crystal & space group & case & method & remark & result \\
\hline
aqueous cleavage of the Si-Ge bond of Si(OH)-Ge at a corner of a ten-atom cage cut from silicon and capped with H, as on a (111) face, with Si elsewhere (a cluster model of SiGe) by water & - & in neat water with 3 additional explicit waters, direct route without adduct formation & r²SCAN-D4/SMD//B3LYP-D4 & this method missed its lab check; in ωB97M-V/SMD it lies below a neighboring minimum, so is no barrier from that side & relative free energy of the first TS at 25 °C (Si–O formation, Si–Ge rupture and H transfer, separated reactants taken as zero) 56.7 kJ/mol \\
the reaction (CH3)3CNH2* → CH3C(CH2)(CH3)NH2* + H* on Rh(111) precovered with 1.9 acac per nm² & - & 1.57 nm² cell, acac: acetylacetonate & optB88-vdW//rev-vdW-DF2 & the same calculation in rev-vdW-DF2 missed its lab check on clean surfaces' barriers; any barrier to entering the layer is left out & Ea,app (from the gas-phase reactant) -0.71 eV \\
Ru(0001) (clean) & - & band of the symmetric Ru-Si stretch of SiH bonded to three Ru (one mode per cell) at the reacting site before the step SiH2* → SiH* + H* (earlier: SiH4 dissociates at its bond to H, then the fragment gives H to the face), supercell cross-section 1.0 nm² & rev-vdW-DF2 & such values missed their lab check in r2SCAN+rVV10; one H had left the Si atom beforehand, which the equation doesn't show & wave number (harmonic) 416 cm-1 \\
silicon & - & Se_Si center, charge state q = 0 & DFT-PBEsol & rough, as its electronic state depends on the k-points; the force constants are rough; sensitive to a small gap between the defect's levels & smallest eigenvalue of the on-site force-constant matrix of Se 6.0 eV/Å²; intermediate principal value of the onsite force-constant tensor Φii of the selenium atom 6.0 eV/Å²; on-site force constant of Se along the stiffest direction 7.5 eV/Å² \\
cubic yttrium oxide & No. 206 & Ni_Y center, charge -2, spin 1/2, on the Y site with 6 O at a mean 2.28 Å, about C1 symmetry, nucleus: O with 1 Ni at 2.01 Å and 3 Y at 2.22 to 2.31 Å, 2.01 Å from the atom with the most spin & DFT-HSE06 & - & oxygen-17 hyperfine interaction tensor eigenvalue closest to zero -4.92 MHz; ¹⁷O principal hyperfine coupling constant (middle by magnitude) -6.10 MHz; ¹⁷O principal hyperfine coupling constant (largest in magnitude) -13.4 MHz; core-polarisation term of the isotropic ¹⁷O HFCC 0.48 MHz \\
a Ge dangling bond (backed by two Si and one Ge) near the interface of SiO2 on relaxed Si0.25Ge0.75(001) & - & 0.9 Å into the Si0.25Ge0.75 from interface 1, total charge 0, reaction: Ge-H + HF → Ge-F + H2 & r²SCAN + harmonic transition-state theory & one path at one site in one model; an end point may not be fully relaxed; only H's modes are counted; no tunnelling; not checked against measurements & forward-rate isotope ratio, H over D, at T = 125 °C 4.0; forward-rate isotope ratio, H over D, at T = 400 °C 2.5; hydrogen-to-deuterium isotope effect on the backward reaction rate at 125 °C 2.6; hydrogen-to-deuterium isotope effect on the backward reaction rate at 400 °C 2.2 \\
beta-Si3N4 & P63/m & Al on Si's site next to Ti on Si's site, charge 0, spin 1/2, about C1 symmetry, nucleus: Si with 4 N at 1.72 to 1.77 Å, 1.77 Å from the atom with the most spin, the lower in isotropic coupling's size of 2 such & r²SCAN on HSE06 geometries & - & Voronoi atomic spin population ρ -0.001 electrons \\
3-layer stack of α-In2Se3-type Ga2Se3 (fourfold side up) in AcBbA BaCcB CbAaC stacking & - & sites labeled bottom to top, uppercase for anions and lowercase for cations & rev-vdW-DF2 & not checked against measurements; rough, as the gap is nearly or fully closed & mean electrostatic potential at the atomic positions in layer 2 referenced to that in layer 1 (bottom layer counted first) 481.5 mV; mean electrostatic potential at the atomic positions in layer 3 referenced to that in layer 2 (bottom layer counted first) 547.0 mV \\
C on Si's site near the interface of SiO2 on the polar faces of 4H-SiC (model 3) & - & 1.7 Å into the amorphous SiO2 from interface 1, the Si face, (0001), of 4H-SiC against SiO2, at a site bonded to 4 O & DFT-r2SCAN & one site in one model; one charge is only metastable; the same calculation in HSE06 missed its lab check & Et − Ev (0/-1), 4H-SiC 3.69 eV; Et − Ev (0/-2), 4H-SiC 2.73 eV \\
cubic tantalum & No. 229 & Mg randomly substituted for Ta, 3.0 defects per 100 lattice sites & DFT-PBEsol & - & DOS at EF 1.2 states/(eV atom) \\
zinc oxide & - & Ag_Zn-N_O, charge +2, spin 1, about Cs symmetry, nucleus: N with 1 O at 1.26 Å, 1 Zn at 2.05 Å and 1 Ag at 2.13 Å, part of the defect and with the most spin & r²SCAN on HSE06 geometries & - & CQ(¹⁴N) 2.24 MHz; Voronoi atomic spin population ρ 1.062 electrons \\
4H-SiC & P63mc & Cl on C's site next to P on C's site, 4H polytype, charge 0, Cs symmetry, local vibrational mode: the 2nd highest of 3, in a phonon gap & PBEsol at r²SCAN's lattice & its lab check passed, but had no case like this & wave number within the harmonic approximation 647 cm-1 \\
bixbyite In2O3 & Ia-3 & Si on In's site next to Si on In's site, charge +2, C1 symmetry, local vibrational mode: the 5th highest of 8 found about its light atoms, mainly a stretch of O-Si & DFT-r2SCAN & its lab check passed, but had no case like this; further local modes may be missing & wave number within the harmonic approximation 751 cm-1; harmonic frequency with ³⁰Si replacing ²⁸Si at both Si sites of the defect 746 cm-1; harmonic frequency ω with an O atom 1.70 Å away from the defect's Si labeled as ¹⁸O instead of ¹⁶O 724 cm-1 \\
wurtzite CdSe & P63mc & Rh on Cd's site & r²SCAN+rVV10 & - & nearest-neighbor Rh-Se distance (charge state +1) 2.43 Å; off-center displacement of Rh (charge state +1) 0.03 Å; nearest-neighbor Rh-Se distance (charge state 0) 2.50 Å; off-center displacement of Rh (charge state 0) 0.02 Å \\
Ta2AlC & P63/mmc & B migration by the interstitial mechanism, at rest B takes a site of C and pushes that atom out, in the fastest direction, within the (001) plane, under 1 bar each of B2H6 and H2, as if the solution stayed dilute and no compound formed & PBEsol + harmonic transition-state theory on rescaled r²SCAN geometries and vibrations & not checked against measurements; the lowest interstitial has a host atom off its site, which may take a high barrier to reach; in the undisturbed crystal it would dissolve less, bind to vacancies more strongly and perhaps move faster; reaching this path from the most stable site may cost more; beyond the dilute limit, so only a formal value & base-10 logarithm of the permeability in atoms per meter per second at 800 °C 17.4 \\
a shorted capacitor of polar (Pca21) Hf0.5Zr0.5O2 (111) between Pt(111) electrodes & - & 6 cation planes thick, ordered alloy, fcc Pt strained to fit the film, abrupt single-domain model, polarization counted from cubic fluorite, with La in place of all the outermost cations and 1/2 O removed for each outermost cation at its top interface, polarized away from the top interface, at the interface that the polarization points away from & r²SCAN+rVV10 & not checked against measurements; the film reconstructed here & areal density of O(film)–Pt(electrode) contacts 6.6 per nm²; d_min(O_film–Pt_electrode) 2.02 Å; mean interfacial bond length between film O and electrode Pt 2.06 Å; areal density of La(film)–Pt(electrode) contacts 35.3 per nm²; d_min(La_film–Pt_electrode) 3.04 Å; mean interfacial bond length between film La and electrode Pt 3.68 Å \\
gallium phosphide & - & P_Ga center, charge -1, spin 1/2, about C3v symmetry, nucleus: P with 1 P at 2.29 Å and 3 Ga at 2.35 to 2.36 Å, 2.29 Å from the atom with the most spin, mean of 3 alike & PBEsol on HSE06 geometries & the isotropic part lacks core polarization; in a test radical the isotropic part was over 25% off the all-electron value & A_iso(³¹P) 140 MHz; axial hyperfine parameter b of phosphorus-31 (with A∥ = a + 2b) 30.9 MHz \\
amorphous In-Ga-Zn-O (In:Ga:Zn = 3:2:1) & - & O atom (bonded to 2 In and 1 Ga at 1.89 to 2.15 Å), non-defective cell, melt-quench realization 8 & HSE06 on r²SCAN geometries & such values missed their lab check; a learned potential made the glass & C_Q (e²qQ/h) of ¹⁷O 4.63 MHz \\
SiH3SiH2SiH2* on TaSi2(10-12) (Si-terminated) with 7.9 Br per nm² pre-adsorbed & - & cell cross-section 1.53 nm^2 & r²SCAN+rVV10//rev-vdW-DF2 & the same calculation in rev-vdW-DF2 missed its lab check on clean surfaces; the surface itself rearranges; the layer rearranges into a higher form than its reference, and a lower one may exist; an adsorbed state may be short-lived; the layer has a lower arrangement that the search missed; may include a further rebuilding of the surface & change in adsorption energy relative to the clean surface (positive = weaker binding) 1.76 eV \\
(100) surface of Si0.5Ge0.5 in the 2×1 reconstruction with one H at each end of every dimer & - & etch step (*Ge)2(*SiH)Ge• + CH3F(g) → (*Ge)2(*SiH)GeF + CH3(g) (the dangling bond taking F from CH3F), supercell cross-section 1.22 nm² & HSE06-D3(BJ)//r²SCAN+rVV10 & not checked against measurements; one random arrangement of the alloy & adsorption energy E_ads before reaction (negative = exothermic) -0.21 eV; net energy change from isolated reactants to isolated products 0.12 eV; reaction energy from separated reactants to adsorbed products -0.04 eV; E_des of the gaseous product 0.16 eV \\
ordered Hf0.5Zr0.5O2 & No. 7 & Ga_Hf-Ta_Hf, 0 charge state, polar o-phase, Hf and Zr ordered on alternate (001) planes & DFT-r2SCAN & - & q_Bader(Hf) for one atom 5.5 Å from the defect center 2.66 e \\
three-step thermal ALD of W on the W(110) surface with sequential W(CO)6, O2 and H2 exposures & - & doses: 10 Pa for 2 s then 100 Pa for 10 s then 100 Pa for 10 s, with 5 s purges & a mean-field microkinetic model on r²SCAN+rVV10//rev-vdW-DF2 (worse than guessing on published processes) & this model missed its lab check; the model has no sink for the precursor's carbon, so any that stays limits growth; saturation is unsure, as dense layers rebuild the surface; no growth of W, with solid W17O47 favoured; that may be false, as this functional puts deposition too far uphill & net W gain per ALD cycle at a substrate temperature of 100 °C 0.00 atoms/nm² \\
cubic zinc sulfide & No. 216 & Cu_Zn at the Zn core of the 30° Shockley partial dislocation, Burgers vector 1/6⟨112⟩, line along ⟨110⟩, glide plane (111), core structure: glide set, unreconstructed, one defect per 15.2 Å of line & HSE06 on r²SCAN geometries & the same calculation in r2SCAN missed its lab check in Si; includes the potential of a charged line, which depends on the cell & binding energy to the dislocation in charge state -1 (positive = attractive) 1.13 eV \\
hydrolytic cleavage of the germanium–silicon bond of the SiGe model compound GeH2(OH)-SiH3 by H3O⁺ in aqueous acid & - & 3 additional explicit water molecules, 1 M etchant, direct pathway without adduct formation & ωB97M-V/SMD//B3LYP-D4 & this method missed its lab check; probably too high, as the hydronium must stay beside the bond & complexation free energy at 25 °C (reactant complex minus separated reactants) 19.3 kJ/mol; Gibbs energy at 25 °C of the activated complex (formation of Ge–O, rupture of Ge–Si, 4 hydrogen transfers) taking the separated reactants as zero 200.6 kJ/mol; G_rel of the product complex (25 °C, reference: infinitely separated reactants) 2.4 kJ/mol \\